RPBE run on hcp Hf (303̄4)[12̄10] symmetric tilt grain boundary (remark: the same calculation in r2SCAN missed its lab check) finished: σGB (grain boundary energy) = 0.728 J/m²